Task: estimate the HSE06 result for the (001) surface of YP$_{3}$O$_{9}$ (yttrium metaphosphate) (P2$_{1}$/m) (top layer YO, then O and P, from the bulk band edges).
Answer: electron affinity 0.00 eV

Q: What does HSE06 give for the (11$\bar{1}$) surface of Cd$_{5}$ZnO$_{6}$ (C2/m) (top layer O, then 2 Cd, from the bulk band edges)?
A: The electron affinity is 4.85 eV.

Task: estimate the r²SCAN+U result for the (10$\bar{1}$1) surface of Rb$_{2}$Nb$_{6}$VCl$_{18}$ (R$\bar{3}$) (top layer Cl, then V, from the bulk band edges).
Answer: electron affinity 4.36 eV

Task: estimate the HSE06 result for the (010) surface of ZnNi$_{4}$O$_{5}$ (Immm) (top layer ZnNi$_{4}$O$_{5}$, then ZnNi$_{4}$O$_{5}$, from the bulk band edges).
Answer: electron affinity 1.76 eV